{"compound": "Yb2Cu4As3", "space_group": "#189", "method": "r²SCAN", "energy of formation [eV per atom]": -0.69}
{"compound": "Ca2PtZn", "space_group": "#38", "method": "r²SCAN", "energy of formation [eV per atom]": -0.70}
{"compound": "Nb2CuAl3", "space_group": "#166", "method": "r²SCAN", "energy of formation [eV per atom]": -0.49}
{"compound": "Sr4BiI5", "space_group": "C2/m", "method": "r²SCAN+rVV10", "energy of formation [eV per atom]": -1.76}
{"compound": "C4H4N4O2", "space_group": "#14", "method": "r²SCAN+rVV10", "energy of formation [eV per atom]": -0.11}
{"compound": "Li3Mn(PO4)2", "space_group": "#15", "method": "r²SCAN+U", "energy of formation [eV per atom]": -2.50}
{"compound": "Ni2SnTe3", "space_group": "#164", "method": "r²SCAN+rVV10", "energy of formation [eV per atom]": -0.23}
{"compound": "Sc3Cu2", "space_group": "P4/mmm", "method": "r²SCAN", "energy of formation [eV per atom]": -0.20}
{"compound": "Au4SnSb", "space_group": "#1", "method": "r²SCAN", "energy of formation [eV per atom]": -0.01}
{"compound": "CsLiSrI4", "space_group": "P21/m", "method": "r²SCAN+rVV10", "energy of formation [eV per atom]": -1.73}
{"compound": "Ca9CdO10", "space_group": "#12", "method": "r²SCAN", "energy of formation [eV per atom]": -3.03}
{"compound": "AlTi4S8", "space_group": "#216", "method": "r²SCAN", "energy of formation [eV per atom]": -1.54}